compound; symmetry; system; theory; remark; log₁₀ cv for 50% N trapping at 100 °C (cv in vacancies per host atom); log₁₀ cv for 50% N trapping at 400 °C (cv in vacancies per host atom); log₁₀ cv for 50% N trapping at 800 °C (cv in vacancies per host atom)
Au; Fm-3m; N bound to a monovacancy; r2SCAN+rVV10 on rescaled r2SCAN geometries; not checked against measurements; -3.6; -2.4; -1.8
TiC; Fm-3m; N at a vacancy trap on the C sublattice; r2SCAN+rVV10 on rescaled r2SCAN geometries; "not checked against measurements; the lowest interstitial has a host atom off its site, which may take a high barrier to reach; in the undisturbed crystal it would dissolve less, bind to vacancies much more strongly and perhaps move faster"; -57.3; -31.3; -19.2
WC; P-6m2; N trapped at a vacancy of C; r2SCAN+rVV10 on rescaled r2SCAN geometries; not checked against measurements; -105.5; -58.7; -37.0